Calculated properties

Q: What does r2SCAN+rVV10 give for O2RbV (I-42d, No. 122)?
A: The calculated band gap is 0.00 eV.

Task: estimate the r2SCAN+rVV10 result for F2H2Na2O10S3 (P2/c, No. 13).
Answer: calculated least direct gap 6.69 eV

Task: estimate the r2SCAN result for B4Lu2MgO10 (P21/c, No. 14).
Answer: density 6.43 g/cm³, energy above competing phases -8 meV/atom and cohesive energy 6.84 eV/atom

Q: What does HSE06+D3 give for KLiO2Pb (Cm, No. 8)?
A: The net moment is 0.00 μB per atom.

Task: estimate the r2SCAN result for vanadium disilicide (VSi2) (I4/mmm, No. 139).
Answer: calculated band gap 0.00 eV
Measurements on VSi2 (P6222) find a band gap of 0 eV (a metal, no gap).

Task: estimate the r2SCANh result for AlNa3S4Zn (I41cd, No. 110).
Answer: energy of formation -1.34 eV per atom

Task: estimate the r2SCAN+U fit to orders, mean field result for F4MnRb (Pbam, No. 55) (transition: Curie).
Answer: mean-field Curie temperature by the fit to orders 129 K

Q: What does HSE06 give for KOH·2H2O (I4mm, No. 107)?
A: The calculated band gap is 6.75 eV.

Task: estimate the r2SCAN result for TiP-type hafnium phosphide (P63/mmc, No. 194).
Answer: density 9.68 g/cm³, energy above competing phases -151 meV/atom, cohesive energy 6.31 eV/atom and states at Fermi level 0.27 per eV per atom
Measurements on it find a density of 9.78 g/cm³ (X-ray).

Task: estimate the r2SCAN result for La6Ge2As7 (R-3) (no spin).
Answer: volume 27.4 Å³ per atom

Q: What does HSE06 give for CuLi5S3 (Amm2, No. 38)?
A: The calculated least direct gap is 4.03 eV, the density is 2.57 g/cm³ and the energy above competing phases is 53 meV/atom.

Task: estimate the vdW-DF-cx result for CuSe4TaZn (I222, No. 23).
Answer: energy of formation -0.50 eV per atom

Q: What does PBE give for Rh2SiV (I4/mmm, No. 139)?
A: The lead of parallel spins over the best other order is 10 meV per magnetic atom.

Task: estimate the r2SCAN result for Br3Lu2O3Sb (C2/m, No. 12).
Answer: electronic permittivity by r2SCAN 4.69

Task: estimate the DD-r2SCANH with spin-orbit coupling result for C2CaO6Sr (R-3, No. 148).
Answer: excess of the least direct gap over the band gap by DD-r2SCANH 0.18 eV

Q: What does r2SCAN+rVV10 give for AgCl3Mn (P6322, No. 182)?
A: The largest altermagnetic splitting is 0.31 eV, the mean altermagnetic splitting is 0.053 eV and the lead of the best altermagnetic order over the best other is 12.1 meV per magnetic atom.

Task: estimate the r2SCAN result for vacancy-ordered double perovskite Cs2PtBr6 (Fm-3m).
Answer: energy of formation -1.24 eV per atom

Q: What does HSE06 give for BiLi2Rb (Fm-3m, No. 225)?
A: The calculated least direct gap is 1.02 eV.

Task: estimate the r2SCAN result for AgFPbS (P4bm, No. 100).
Answer: electronic permittivity by r2SCAN 7.47

Task: estimate the r2SCAN result for AgRb2S4V (Fddd, No. 70).
Answer: calculated band gap 1.29 eV

Q: What does PBE give for Ba2OsO5 (Cmcm) (no spin)?
A: The density is 6.55 g/cm³, the cohesive energy is 5.48 eV/atom and the states at Fermi level is 0.81 per eV per atom.

Task: estimate the r2SCANh result for Bi2CoFeO6 (P4mm, No. 99).
Answer: energy of formation -1.41 eV per atom

Task: estimate the r2SCAN+D4 result for AuFHg2Te2 (P21, No. 4).
Answer: energy of formation -0.54 eV per atom

Task: estimate the r2SCAN result for wurtzite LiBr (P63mc).
Answer: density 2.88 g/cm³ and cohesive energy 3.20 eV/atom
When LiBr (Fm-3m) is measured, the density is 3464 kg/m³ (298 K) and the cohesive energy is 622.48 kJ/mol (standard enthalpy of atomisation at 298 K).